{"formula": "a bilayer of α-In2Se3-type Al2Te3 (fourfold side down) on α-In2Se3-type Al2Te3 (fourfold side up) in AcBbA AbBcA stacking", "case": "sites lettered from the bottom, anions in capitals", "xc": "LDA", "remark": "not checked against measurements", "interlayer sliding energy measured from the AcBbA BcCaB registry [meV per unit cell]": 75.32, "d_int (distance between the layers' facing atomic planes) [Å]": 4.202}